Computed values

DFT-r2SCAN predicts that Mg2Fe12P7 in Pm has a magnetisation of 0.009 T and a spin polarisation at Fermi level of -17 %. r²SCAN+U gives Tl2CuNp3O12 in P-1 a magnetisation of 0.073 T. DFT-r2SCAN gives Y8CuGe5 in I-4 a magnetisation of 0.029 T and a spin polarisation at Fermi level of 18 %. r²SCAN+U predicts that Ra6NpO8 in Fm-3m has a magnetisation of 0.099 T. DFT-r2SCAN predicts that Cs2Cu3HfF12 in R-3m has a magnetisation of 0.039 T. DFT-r2SCAN predicts that Tl2PbNp3O12 in R-3m has a magnetisation of 0.038 T and a spin polarisation at Fermi level of 100 %. r²SCAN+U gives BaUTaO6 in P-31c a magnetisation of 0.076 T. r²SCAN+U predicts that Mn3O5F in C2/m has a magnetisation of 1.32 T and a spin polarisation at Fermi level of 100 %.